We ran CCSD(T)//ωB97X-D3(BJ) on the gas-phase dissociative ionization e⁻ + NH → N + H⁺ + 2 e⁻ (remark: not checked against measurements) and found that its thermochemical reaction threshold ΔE(0 K) is 16.93 eV.

We ran r2SCAN-D4//ωB97X-D3(BJ) on the gas-phase dissociative electron attachment e⁻ + GeMeF3 → GeMeF2⁻ + F (remark: not checked against measurements) and found that its thermochemical reaction threshold ΔE(0 K) is 3.07 eV.

We ran r2SCAN-D4//ωB97X-D3(BJ) on Pb⁺ production in the gas phase through e⁻ + PbF → Pb⁺ + F + 2e⁻ (remark: not checked against measurements) and found that its thermochemical reaction threshold ΔE(0 K) is 11.29 eV.

When the gas-phase ion-pair formation e⁻ + GeBrI → GeI⁺ + Br⁻ + e⁻ is calculated with CCSD(T)//ωB97X-D3(BJ) (remark: not checked against measurements), the thermochemical reaction threshold ΔE(0 K) is 7.21 eV.

When the gas-phase ion-pair formation e⁻ + CH2Cl2 → CH2Cl⁺ + Cl⁻ + e⁻ is calculated with r2SCAN-D4//ωB97X-D3(BJ) (remark: not checked against measurements), the thermochemical reaction threshold ΔE(0 K) is 8.55 eV.

When the gas-phase dissociative ionization e⁻ + CCl2BrI → CCl2Br + I⁺ + 2 e⁻ is calculated with CCSD(T)//ωB97X-D3(BJ), the thermochemical reaction threshold ΔE(0 K) is 11.89 eV.

We ran r2SCAN-D4//ωB97X-D3(BJ) on the gas-phase dissociative ionization e⁻ + Ir(thd)(CO) → Ir(CO)⁺ + thd + 2 e⁻ (thd: 2,2,6,6-tetramethyl-3,5-heptanedionato) (remark: not checked against measurements) and found that its thermochemical reaction threshold ΔE(0 K) is 12.57 eV.

We ran r2SCAN-D4//ωB97X-D3(BJ) on the gas-phase ion-pair formation e⁻ + EtOH → OEt⁺ (rearranged) + H⁻ + e⁻ (parent molecule: ethanol) (remark: not checked against measurements) and found that its thermochemical reaction threshold ΔE(0 K) is 9.88 eV.

When the electron-induced dipolar dissociation of gaseous SnH(CF3) into SnH⁺ and CF3⁻ is calculated with ωB97M-V//ωB97X-D3(BJ) (remark: not checked against measurements), the thermochemical reaction threshold ΔE(0 K) is 7.84 eV.

We ran CCSD(T)//ωB97X-D3(BJ) on the gas-phase dissociative electron attachment e⁻ + Ge(O)Me2 → Ge(O)Me⁻ + CH3 (remark: not checked against measurements) and found that its thermochemical reaction threshold ΔE(0 K) is 0.78 eV.

When non-resonant production of the Cd⁺/Br⁻ ion pair by electron impact on gaseous CdBr is calculated with B2GP-PLYP-D3(BJ)//ωB97X-D3(BJ) (remark: not checked against measurements), the thermochemical reaction threshold ΔE(0 K) is 7.06 eV.

When gas-phase negative ion formation via e⁻ + ZrOF → ZrO⁻ + F is calculated with ωB97M-V//ωB97X-D3(BJ) (remark: not checked against measurements), the thermochemical reaction threshold ΔE(0 K) is 5.16 eV.

When the gas-phase dissociative ionization e⁻ + i-C3F7CN → CF3CF(CF2)CN⁺ + F + 2 e⁻ (parent molecule: heptafluoroisobutyronitrile) is calculated with ωB97M-V//ωB97X-D3(BJ), the thermochemical reaction threshold ΔE(0 K) is 14.44 eV.

We ran PBE0-D3(BJ)//ωB97X-D3(BJ) on gas-phase negative ion formation via e⁻ + WOBr3 → WOBr2⁻ + Br (remark: not checked against measurements) and found that its thermochemical reaction threshold ΔE(0 K) is 1.33 eV.

When the gas-phase dissociative electron attachment e⁻ + AlMe2(OiPr) → AlMe2 + OiPr⁻ is calculated with CCSD(T)//ωB97X-D3(BJ) (remark: not checked against measurements), the thermochemical reaction threshold ΔE(0 K) is 3.36 eV.

We ran PBE0-D3(BJ)//ωB97X-D3(BJ) on the gas-phase dissociative electron attachment e⁻ + AlMe2(OAc) → AlMe(OAc) + CH3⁻ (remark: not checked against measurements) and found that its thermochemical reaction threshold ΔE(0 K) is 3.62 eV.